PBEsol predicts that ZrTi4VN6 (R3) has a bulk modulus of 293 GPa. PET-OMat-S+D3(BJ) (machine-learned potential) gives InAl5AsSb5 (P3m1) a bulk modulus of 54 GPa. MACE-MPA-0 (machine-learned potential) predicts that TiNbWAg (Pmmm) has a bulk modulus of 153 GPa. PET-OMat-S (machine-learned potential) gives Pb3MgSe4 (P4/mmm) a bulk modulus of 47 GPa. PBEsol gives YHfN2 (R-3m) a bulk modulus of 225 GPa. PBEsol gives RbAgS (P-6m2) a bulk modulus of 37 GPa. MACE-MPA-0 (machine-learned potential) gives Sc2ZnAl3 (R-3m) a bulk modulus of 92 GPa. PBEsol gives PdAgAl2 (P4/mmm) a bulk modulus of 135 GPa. PBEsol predicts that LaScF6 (Fm-3m) has a bulk modulus of 77 GPa. PET-MAD-S 1.6 (machine-learned potential) gives Ti2HfNbC4 (P4mm) a bulk modulus of 243 GPa. PBEsol predicts that ordered Cs0.5K0.5SbO2 (C2) (remark: doubtful: it relaxed to a cell whose proportions differ from the given one's by over 8%) has a bulk modulus of 20 GPa. PBEsol gives GaBNSb (P3m1) a bulk modulus of 110 GPa. HSE06 predicts that ordered LaP0.5Sb0.5 (P4/mmm) has a bulk modulus of 64 GPa. SevenNet-l3i5+D3(BJ) (machine-learned potential) predicts that Rh4Sb3AsSe4 (R3) has a bulk modulus of 123 GPa. PBEsol predicts that Ni2CuZn (C2/m) has a bulk modulus of 186 GPa. PBEsol predicts that MgPt2Si2 (C2/m) has a bulk modulus of 147 GPa. HSE06 predicts that YPtGe (P63mc) (remark: doubtful) has a bulk modulus of 114 GPa. PBEsol predicts that WGeSi (Cmmm) has a bulk modulus of 212 GPa. PBEsol predicts that silver tetraiodomercurate (P-42m) has a bulk modulus of 16 GPa. MACE-MPA-0 (machine-learned potential) predicts that TiAuIn2 (P4/mmm) has a bulk modulus of 89 GPa. PBEsol predicts that K2YSbTe4 (P2/m) has a bulk modulus of 29 GPa. WC predicts that Na3AuTe2 (R-3c) has a bulk modulus of 21 GPa. HSE06 predicts that ordered BeMgSe0.5Te1.5 (R3m) has a bulk modulus of 49 GPa. HSE06 gives TaRu2Pt (I-4m2) a bulk modulus of 311 GPa.